DFT results

MgZn2-type GdRu2; DFT (r2SCAN); mean Bader effective charge QB of Gd: 1.43 e; mean Bader effective charge QB of Ru: -0.72 e